Calculated properties

compound	space group	case	functional	remark	result
indium gallium oxide (amorphous, 1 In per 5 Ga)	-	In atom (bonded to 6 O; 3.07 Å from the defect) at interstitial H (charge +1; as a hydroxyl; nearest metals Ga at 2.4 Å, In at 2.6 Å, Ga at 2.7 Å, Ga at 2.9 Å and Ga at 3.0 Å)	LAK on r²SCAN geometries	such values missed their lab check, which had only other elements; a learned potential made the glass	QCC C_Q for In-115 -179 MHz
gaseous TaS2	-	name: tantalum disulfide	binary-encounter-Bethe (BEB) theory on Hartree-Fock orbitals with an ωB97M-V threshold	not checked against measurements	total cross section for ionization by electron impact at 10 eV 0.376 Å²
WF6* → WF5* + F* on H-precovered, Si-terminated tetragonal WSi2(112) (7.2 H/nm²)	-	supercell area of 1.24 nm²	optB88-vdW//rev-vdW-DF2	the same calculation in rev-vdW-DF2 missed its lab check on clean surfaces' barriers; the layer rearranges into a higher form than its reference, and a lower one may exist; only an estimate, as no saddle converged; the clean surface's value is doubtful; it binds differently on the clean surface	ΔEa,app (covered − clean), with gas-phase reference states 0.69 eV
bixbyite In2O3	Ia-3, No. 206	carbon on the oxygen site paired with tin on the indium site, charge 0, spin 1/2, on the In site with 6 O at a mean 2.18 Å, about C1 symmetry, nucleus: In with 5 O at 2.14 to 2.43 Å and 1 C at 2.18 Å, 2.18 Å from the atom with the most spin	HSE06	the isotropic part lacks core polarization	¹¹⁵In isotropic hyperfine constant -228 MHz; ¹¹⁵In dipolar hyperfine coupling T (A∥ = A_iso + 2T) 4.45 MHz
GaN (gallium nitride)	-	iron on the gallium site paired with tin on the gallium site, charge 0, spin 2, about Cs symmetry, nucleus: Sn with 4 N at 2.00 to 2.07 Å, part of the defect, 3.25 Å from the atom with the most spin	PBEsol on HSE06 geometries	-	net unpaired spin inside the atomic Voronoi polyhedron -0.002 electrons
amorphous Ga2O3	-	Ga atom (bonded to 5 O; 2.80 Å from the defect) at interstitial H (charge +1; as a hydroxyl; nearest metals Ga at 2.5 Å, Ga at 2.5 Å, Ga at 2.6 Å, Ga at 2.8 Å and Ga at 2.8 Å)	LAK on r²SCAN geometries	such values missed their lab check; a learned potential made the glass	⁷¹Ga quadrupole coupling C_Q (eQV_zz/h) 22.0 MHz
Cu(100) (clean surface)	-	C atom (bonded to 3 H and Si; one of 2 alike) of intact adsorbed SiMe2(NMe2)2, surface coverage 0.99 nm⁻²	r²SCAN on r²SCAN+rVV10 geometries	the hole is probably overscreened in this small cell	C Bader charge (core-hole state, incl. hole charge) -1.46 e; ΔN_Bader of the adsorbate (core-hole state minus ground state, overestimates charge transfer) 0.42
amorphous In-Ga-Zn oxide (In:Ga:Zn = 4:2:3)	-	O atom (neighbours Ga at 1.83 Å (which has 3 O), In at 2.11 Å (6 O), In at 2.14 Å (4 O); 2.7 Å from the defect) at an O vacancy with one H 3.5 Å away (charge 0; as H on metal; the missing O was bonded to 1 In, 1 Ga and 2 Zn; the metals nearest to the vacant site are In at 1.7 Å, In at 2.2 Å, In at 2.3 Å, Zn at 2.9 Å and Ga at 3.4 Å)	r²SCAN	a learned potential made the glass; this form is never the stable one in HSE06	atomic s spin population ρs in the PAW sphere 0.004 electrons; atomic p spin population (PAW sphere) 0.036 electrons